Computed values

A freestanding [100]-oriented nanowire, 2.04 nm in diameter, of Ir [Fm-3m] (longitudinal transport at 300 K, 88 atoms per period, from projections onto atom-centered spheres) was studied in DFT-r2SCAN, where its ballistic conductance projected onto the under-coordinated atoms, normalised to the total equals 50.0 %. A freestanding (111) thin film (t = 3.08 nm) of Rh [Fm-3m] (slab of 14 atomic layers, ordered H adlayer (8 atoms/nm²) on the top surface, 300 K, transport along [10-1], projected onto atomic spheres) was studied in DFT-r2SCAN (remark: magnetic here, unlike the bulk, perhaps spuriously; functionals differ widely on its moments), where its fraction of the ballistic conductance carried by layer 6 from the top equals 7.2 %, its fraction of the ballistic conductance carried by layer 7 from the top equals 7.0 %, its fraction of the ballistic conductance carried by layer 8 from the top equals 7.0 %, its fraction of the ballistic conductance carried by layer 9 from the top equals 7.0 %, its fraction of the ballistic conductance carried by layer 10 from the top equals 7.2 % and its fraction of the ballistic conductance carried by layer 11 from the top equals 6.9 %. Within DFT-r2SCAN, a freestanding (101) thin film (t = 1.27 nm) of Os2Al3 [I4/mmm] (atomic layers: 21, termination: Al on both faces, as-cut spacing to next Al layer: 0.59 Å, temperature: 300 K, transport direction: [010], projection: atomic spheres) (remark: magnetic here, unlike the bulk, perhaps spuriously; functionals differ widely on its moments) is found to have a ballistic conductance projected onto layer 19 from the top (Os), normalised to the total of 14.1 %, a ballistic conductance projected onto layer 20 from the top (Al), normalised to the total of 1.7 % and a ballistic conductance projected onto layer 21 from the top (Al), normalised to the total of 0.9 %. A freestanding [100]-oriented nanowire, 1.02 nm in diameter, of Al3Ti [I4/mmm] (TiAl3-type D0_22 lattice, Al15Ti5 per 20-atom wire period, temperature 300 K, current along the axis, atom-projected onto spheres) was studied in DFT-r2SCAN (remark: magnetic here, unlike the bulk, perhaps spuriously; functionals differ widely on its moments; a lower magnetic state may have been missed), where its ballistic conductance projected onto the under-coordinated atoms, normalised to the total equals 80.0 %. A freestanding (11-20) thin film (t = 0.65 nm) of MoP [P-6m2] (slab of 4 atomic layers, ordered F adlayer (5.6 atoms/nm²) on the top surface, 300 K, transport along [0001], projected onto atomic spheres) was studied in DFT-r2SCAN (remark: very sensitive to the Fermi level), where its relative contribution of adsorbed fluorine to the ballistic conductance equals 3.4 %, its layer-resolved ballistic conductance fraction (layer 1 from the top, mixed Mo–P plane) equals 35.9 %, its layer-resolved ballistic conductance fraction (layer 2 from the top, mixed Mo–P plane) equals 18.4 %, its layer-resolved ballistic conductance fraction (layer 3 from the top, mixed Mo–P plane) equals 16.2 % and its layer-resolved ballistic conductance fraction (layer 4 from the top, mixed Mo–P plane) equals 26.2 %. Within DFT-r2SCAN, a freestanding [111]-oriented nanowire, 0.87 nm in diameter, of OsSi [Pm-3m] (24 atoms/cell, cell formula Os12Si12, 300 K, I ∥ wire axis, site-projected within atomic spheres) (remark: another spin state competes) is found to have a ballistic conductance projected onto the under-coordinated atoms, normalised to the total of 84.0 %. Within DFT-r2SCAN, a freestanding (111) thin film (t = 1.24 nm) of TiSi2 [Fddd] (a the shortest and c the longest lattice parameter, 20-atomic-layer film, Si-terminated top and bottom by a cut 0.28 Å above the next Si layer, F coverage of 4.4 atoms/nm² as an ordered layer on the top face, temperature 300 K, transport direction [1-10], partitioned by atomic-sphere projection) is found to have a ballistic conductance projected onto layer 18 from the top (Si), normalised to the total of 2.4 %, a ballistic conductance projected onto layer 19 from the top (Si), normalised to the total of 3.0 % and a ballistic conductance projected onto layer 20 from the top (Si), normalised to the total of 2.4 %.